Calculated properties

NaBi, (110) film, about 7 Å thick ({100} on the underlying cubic axes), with Rb for the outermost Na | DFT-PBE (remark: doubtful) | electronic DOS in a window of about ±0.2 eV centered on the Fermi energy: 1.075 states/eV per atom
FeMn(101) surface [P4/mmm], 9.9 Å thick film | DFT-PBEsol (remark: doubtful) | electronic DOS in a window of about ±0.2 eV centered on the Fermi energy: 1.696 states/eV per atom
ClFe2P [P4mm], two-dimensional crystal, 3L | r2SCAN+rVV10 (remark: doubtful) | electronic DOS in a window of about ±0.2 eV centered on the Fermi energy: 0.596 states/eV per atom
δ-H2Ti(111) surface [Fm-3m], 12.8 Å thick film | DFT (LDA) | electronic DOS in a window of about ±0.2 eV centered on the Fermi energy: 0.734 states/eV per atom
CTiW [P3m1] | DFT (LDA) | electronic DOS in a window of about ±0.2 eV centered on the Fermi energy: 0.369 states/eV per atom | mean Fermi velocity ⟨vF⟩: 2.157 10⁵ m/s
Mo3Se2Te6W [Pm], two-dimensional crystal, 2L | DFT (r2SCAN) | electronic DOS in a window of about ±0.2 eV centered on the Fermi energy: 0.238 states/eV per atom
Ge2MoSi2W(100) surface [C2/m], 8.1 Å thick film | DFT-PBE | electronic DOS in a window of about ±0.2 eV centered on the Fermi energy: 0.668 states/eV per atom
CNTaTi(11-20) surface [R3m], 9.2 Å thick film | DFT (r2SCAN) | electronic DOS in a window of about ±0.2 eV centered on the Fermi energy: 0.320 states/eV per atom
Ag2Cu3Al5 [C2/m], (010) surface, 4.1 Å film | DFT-PBEsol | electronic DOS in a window of about ±0.2 eV centered on the Fermi energy: 0.465 states/eV per atom
AgF6Si [P-1], two-dimensional crystal, 2L | PBE+D3 | electronic DOS in a window of about ±0.2 eV centered on the Fermi energy: 0.660 states/eV per atom
NZr, slab model of the (10-10) surface, t ≈ 8 Å, outermost Zr atoms replaced with Ta | DFT (r2SCAN) | electronic DOS in a window of about ±0.2 eV centered on the Fermi energy: 0.241 states/eV per atom
HgPt3(111) surface [Pm-3m], 9.2 Å thick film | DFT (r2SCAN) | electronic DOS in a window of about ±0.2 eV centered on the Fermi energy: 1.019 states/eV per atom
GeHf2Si3(100) surface [C2], 4.4 Å thick film | DFT-PBEsol | electronic DOS in a window of about ±0.2 eV centered on the Fermi energy: 0.567 states/eV per atom
HfSiV2(110) surface [Fm-3m], 6.5 Å thick film | DFT-PBE (remark: doubtful) | electronic DOS in a window of about ±0.2 eV centered on the Fermi energy: 1.434 states/eV per atom
Nb3O8Ta(010) surface [Cmmm], 3.5 Å thick film | RPBE | electronic DOS in a window of about ±0.2 eV centered on the Fermi energy: 0.574 states/eV per atom
MoSi4W [C2/m] | DFT-PBE | electronic DOS in a window of about ±0.2 eV centered on the Fermi energy: 0.081 states/eV per atom
AgAuPd2Sn2 [P-3m1] | DFT (r2SCAN) | electronic DOS in a window of about ±0.2 eV centered on the Fermi energy: 0.251 states/eV per atom
Al2Ga(100) surface [C2/m], 21.0 Å thick film | DFT-PBEsol (remark: doubtful) | electronic DOS in a window of about ±0.2 eV centered on the Fermi energy: 0.385 states/eV per atom
eta2-AlCu(100) surface, 5.9 Å thick film | DFT-PBE | electronic DOS in a window of about ±0.2 eV centered on the Fermi energy: 0.401 states/eV per atom
Al2NiRh(110) surface [P4/mmm], 6.3 Å thick film | revPBE | electronic DOS in a window of about ±0.2 eV centered on the Fermi energy: 0.495 states/eV per atom
BaNi2As2 [C2/m], (001) surface, 3.9 Å film | DFT (r2SCAN) | electronic DOS in a window of about ±0.2 eV centered on the Fermi energy: 0.465 states/eV per atom
BaSi2(11-20) surface [P6/mmm], 4.1 Å thick film | DFT-PBE | electronic DOS in a window of about ±0.2 eV centered on the Fermi energy: 0.480 states/eV per atom
Co2Pd [P-3m1], (11-20) surface, 3.8 Å film | DFT (LDA) | electronic DOS in a window of about ±0.2 eV centered on the Fermi energy: 1.164 states/eV per atom | degree of spin polarisation around EF: -69.13 % | maximum site-projected spin moment: 1.926 μ_B
Al2AuCoTl2(11-20) surface [R-3m], 6.3 Å thick film | DFT-PBE | electronic DOS in a window of about ±0.2 eV centered on the Fermi energy: 0.688 states/eV per atom
Cd, slab model of the (001) surface, t ≈ 11 Å, outermost Cd atoms replaced with Mn | vdW-DF2 | electronic DOS in a window of about ±0.2 eV centered on the Fermi energy: 0.830 states/eV per atom | degree of spin polarisation around EF: -56.96 % | maximum site-projected spin moment: 4.191 μ_B
AlAsCa [P3m1] | DFT-PBEsol | electronic DOS in a window of about ±0.2 eV centered on the Fermi energy: 0.108 states/eV per atom | G_VRH: 27.61 GPa | aggregate Young's modulus Y (VRH): 69.70 GPa | single-crystal elastic constant C11: 103.4 GPa | single-crystal elastic constant C12: 35.55 GPa | single-crystal elastic constant C13: 31.37 GPa
SnBi [Cmce] | DFT-PBE | electronic DOS in a window of about ±0.2 eV centered on the Fermi energy: 0.524 states/eV per atom
WRuO4 [Cmmm], (100) surface, 13.6 Å film | DFT-PBE | electronic DOS in a window of about ±0.2 eV centered on the Fermi energy: 0.625 states/eV per atom
Co3CuNi [Imm2] | DFT-PBE | electronic DOS in a window of about ±0.2 eV centered on the Fermi energy: 1.057 states/eV per atom | degree of spin polarisation around EF: -69.61 % | maximum site-projected spin moment: 1.688 μ_B
Al2CoNi(100) surface [I4/mmm], 4.1 Å thick film | DFT-PBE | electronic DOS in a window of about ±0.2 eV centered on the Fermi energy: 0.806 states/eV per atom | maximum site-projected spin moment: 0.000 μ_B
C3HfTa2(10-10) surface [P-3m1], 11.0 Å thick film | revPBE | electronic DOS in a window of about ±0.2 eV centered on the Fermi energy: 0.282 states/eV per atom
CoHfNiSi2 [I-4m2] | DFT-PBEsol | electronic DOS in a window of about ±0.2 eV centered on the Fermi energy: 0.743 states/eV per atom